fluorite-type O₂Tb, 4f electrons not frozen in the core
functional: RPBE
μ_spin(Tb): 6.21 μ_B
experiment: ordered moment 6.25 μB (for Tb)

α-Tb
functional: GGA-PBE
remark: 4f moments left out
μ_spin(Tb): 0.00 μ_B
experiment: ordered moment 9.5 μB (hcp, for Tb, neutron diffraction)